First-principles data

We ran RPBE on hexagonal Y4BiSbS3 (space group P-6m2) (remark: doubtful: it includes the strain energy of another functional's geometry) and found that its energy of mixing from Y4Sb2S3 and Y4Bi2S3 in the P-6m2 structure is 0.959 meV/atom.